Q: What does r²SCAN+rVV10 give for Nb4C3 (No. 15)?
A: The net magnetic moment μ is 0.00 Bohr magnetons per atom.

Q: What does DFT-r2SCAN give for MnCoNiGa (No. 119)?
A: The enthalpy of formation is -0.21 eV/atom.

Task: estimate the DFT-r2SCAN result for Nb2CSe2 (No. 166).
Answer: net magnetic moment μ 0.00 Bohr magnetons per atom

Task: estimate the r²SCAN+U result for RbLa7Cu16O32 (No. 3).
Answer: average volume per atom 12.2 Å3/atom